r2SCAN gives Pt4TiGa3Ge4 (P-43m) a ρ_calc of 10.38 g cm⁻³, a nearest-neighbor distance averaged over all atoms of 2.569 Å, a lattice parameter a of 5.966 Å and a ⟨d⟩ from the Ti site to its 4 NNs of 2.541 Å.
HSE06 gives LaPdGe2Si (I4mm) (+2% biaxial strain in the (100) plane) (remark: without LO-TO splitting) a highest-frequency Γ mode without LO–TO splitting of 325 1/cm.
ωB97X gives monoclinic CdHgZn4Se2Te4 (No. 5) a theoretical energy gap of 5.46 eV.
PET-MAD-S 1.6 (machine-learned potential) predicts that rhombohedral NaRhSSe (No. 160) has a softest optical mode frequency at q = 0 (negative if unstable) of 105.3 1/cm, a lattice thermal conductivity at 300 K, averaged over x, y and z of 6.707 W/(m K), an in-plane (⊥ c) lattice thermal conductivity at 300 K of 9.017 W/(m K), a c-axis κ_lat at 300 K of 2.087 W/(m K) and an average κ_L at 300 K (isotopically pure) of 6.775 W/(m K).